Calculated properties

GAM predicts that a tantalum atom occupying a tungsten lattice site (Ta_W) in triclinic WCuO4 (No. 2) (on 1 of 4 sublattice sites) (remark: not the ground state; doubtful: the moment doesn't fit the electron count, so bands are partly filled on this k-mesh) has a net spin moment of the cell of 1.935 μB and a largest spin moment on one atom of 0.532 μB. GGA-PBEsol gives the (10-10) Al2GaC surface (No. 194) (5.3 Å thick) a theoretical band gap of 0.00 eV. GGA-PBEsol predicts that a lead atom occupying an indium lattice site (Pb_In) (site 5 of 7) in In7P6Sb (No. 8) (on 1 of 21 sublattice sites) (remark: doubtful) has a net spin moment of the cell of 0.243 μB and a largest spin moment on one atom of 0.037 μB. rMS-RPBEl gives a silver atom occupying a nickel lattice site (Ag_Ni) in NiV (No. 129) (on 1 of 16 sublattice sites) a density of states within about 0.4 eV of the Fermi level of 0.930 states/eV per atom. MS0 gives the (100) Si2C surface (No. 119) (4.9 Å thick) a density of states within about 0.2 eV of the Fermi level of 0.292 states/eV per atom. HSE06+D3 gives an ultrathin sheet of Sn3TiS3Se5 (No. 6) (layer count 2) (remark: doubtful) an electron affinity of 5.81 eV. r²SCAN gives a neutral Se-on-Mg antisite in MgCdZnSe3 (Cm) (36-atom cell, from the pure elements) a formation energy of 4.50 eV. DFT-LDA predicts that the (101) Al4Ru5W surface (No. 123) (11.7 Å thick) has a density of states within about 0.2 eV of the Fermi level of 0.704 states/eV per atom. DFT-LDA predicts that CeTeCl (No. 129) has a density of states within about 0.2 eV of the Fermi level of 3.885 states/eV per atom, a spin polarisation near the Fermi level of 98.27 % and a largest spin moment on one atom of 0.953 μB. GGA-PBEsol predicts that TaFePt2 (I4/mmm) has a longitudinal speed of sound in a polycrystal of 4.945 km/s, a transverse speed of sound in a polycrystal of 2.701 km/s and an elastic Debye temperature of 368.1 K. GGA-PBEsol gives a selenium atom occupying a tellurium lattice site (Se_Te) in K2TeBr4I2 (No. 87) (on 1 of 4 sublattice sites) a substitution energy of 0.95 eV. r²SCAN gives a phosphorus atom occupying an arsenic lattice site (P_As) (site 1 of 2) in Sc4As3Te (No. 194) (on 1 of 18 sublattice sites) a substitution energy of -0.18 eV. MACE-MPA-0 (machine-learned potential) gives a neutral vacant ruthenium site (Va_Ru) (site 2 of 2) in RuY3O6 (No. 148) (40-atom supercell, elemental reference states) (remark: doubtful: it relaxed to a cell whose proportions differ from the given one's by over 8%) a formation energy of -0.35 eV. r²SCAN predicts that the (11-20) surface of MgCdHg2Te4 (R3m) (6.9 Å film) has an electron affinity of 3.81 eV. mBEEF predicts that the (100) surface of PdNiP (P4/nmm) (14.3 Å film) has a density of states within about 0.2 eV of the Fermi level of 0.453 states/eV per atom. r²SCAN predicts that AgSbS3 (C2/m) has a density of 4.492 g/cm³, a mean distance to the nearest neighbour of 2.454 Å, a lattice constant a of 14.14 Å, a lattice constant b of 3.787 Å, a lattice constant c of 9.656 Å and a β of the conventional cell of 111.3 °.